formula; space group; functional; rigidity modulus [GPa]; Young's modulus [GPa]; Poisson's coefficient ν; density ρ [g/cc]; K [GPa]; elastic anisotropy (universal index)
TiRuPtGa; I-4m2, no. 119; DFT (r2SCAN); 98.0; 257; 0.31; 11.9; 224; 0.45
SrCaLaBiO6; Pc, no. 7; DFT (r2SCAN); 57.0; 147; 0.29; 6.37; 119; 0.10
SrBiO(AsO4); P-1, no. 2; DFT (r2SCAN); 28.2; 69.2; 0.23; 5.94; 38.6; 2.5
NiMn2N2; I4/mmm, no. 139; DFT (r2SCAN); 104; 262; 0.26; 6.70; 176; 0.44
Zr11VO24; P1, no. 1; r2SCAN+U; 87.4; 229; 0.31; 5.67; 201; 0.36
SrLaGa3; Cmcm; DFT (r2SCAN); 36.3; 86.9; 0.20; 5.42; 46.7; 0.24
Ag2ZnSnTeS3; Cm, no. 8; r2SCAN+rVV10; 16.1; 44.2; 0.37; 5.30; 57.7; 1.3
CaAg3Al2; P6/mmm, no. 191; DFT (r2SCAN); 40.8; 105; 0.28; 5.87; 80.6; 0.07
Ag2Al2SnS6; C2/m; DFT (r2SCAN); 15.6; 41.0; 0.31; 3.98; 14.0; 87
Y2Ga3Si2; C2/m, no. 12; DFT (r2SCAN); 58.1; 141; 0.21; 5.49; 81.7; 0.24
C6H13O3P; P21/m, no. 11; r2SCAN+rVV10; 6.4; 16.7; 0.30; 1.45; 13.4; 1.7
Y2PtZn3; Pmm2; DFT (r2SCAN); 35.4; 93.1; 0.32; 7.88; 81.3; 0.23